individual H atom on an uncovered TaC(100) substrate | r2SCAN+rVV10 | nearest-neighbor Ta distance at the saddle point of the minimum-barrier hop: 2.12 Å | adatom z coordinate at the saddle point of the easiest hop, with the clean surface's topmost atom at z = 0: 1.39 Å | net Bader charge at the saddle point of the lowest-energy hopping path: -0.44 e | magnitude of the adatom's Hirshfeld spin moment at the transition state of the lowest-barrier hop: 0.00 Bohr magnetons
individual Ga adatom on the bare Ta-terminated (0001) face of θ-phase TaN | rev-vdW-DF2 | nearest-neighbor Ta distance at the saddle point of the minimum-barrier hop: 2.65 Å | adatom z coordinate at the saddle point of the easiest hop, with the clean surface's topmost atom at z = 0: 2.16 Å | net Bader charge at the saddle point of the lowest-energy hopping path: -0.14 e | magnitude of the adatom's Hirshfeld spin moment at the transition state of the lowest-barrier hop: 0.00 Bohr magnetons